When B2 CuZr is calculated with r2SCAN, the density of electronic states g(E) within roughly 0.2 eV on either side of the Fermi level is 1.349 states/eV per atom and the mean Fermi speed is 3.010 10⁵ m/s.
When the Ta-Ga-Pb compound Ta6GaPb (space group Pm-3) (in the unit cell of V6GaPb) is calculated with PBEsol, the density of electronic states g(E) within roughly 0.2 eV on either side of the Fermi level is 1.121 states/eV per atom.
We ran LDA on niobium sulfide (NbS2) (space group R-3m) and found that its density of electronic states g(E) within roughly 0.2 eV on either side of the Fermi level is 0.546 states/eV per atom and its mean Fermi speed is 4.698 10⁵ m/s.
We ran r2SCAN+rVV10 on hafnium niobium nitride (HfNb2N3) (space group Immm) and found that its density of electronic states g(E) within roughly 0.2 eV on either side of the Fermi level is 0.284 states/eV per atom.
When magnesium mercury zinc oxide (Mg2HgZnO4) (space group P4/mmm) (biaxial ε∥ = +1.5%, (100) plane) is calculated with r2SCAN, the density of electronic states g(E) within roughly 0.2 eV on either side of the Fermi level is 0.070 states/eV per atom, the strain energy Es is 2.062 meV per atom and the average in-plane stress (tensile positive) is 2.301 GPa.
We ran PBEsol on CsCl-type NbRu and found that its density of electronic states g(E) within roughly 0.2 eV on either side of the Fermi level is 1.540 states/eV per atom and its mean Fermi speed is 3.287 10⁵ m/s.
When the Ti-Ni-Cu-Cd compound TiNiCuCd (space group P4mm) is calculated with PW91, the density of electronic states g(E) within roughly 0.2 eV on either side of the Fermi level is 0.473 states/eV per atom and the mean Fermi speed is 4.168 10⁵ m/s.
We ran PBEsol on antiperovskite La3InN (under biaxial strain of +2.4% in the (001) plane, other dimensions fixed) and found that its density of electronic states g(E) within roughly 0.2 eV on either side of the Fermi level is 0.525 states/eV per atom, its strain energy Es is 15.24 meV per atom and its average in-plane stress (tensile positive) is 3.764 GPa.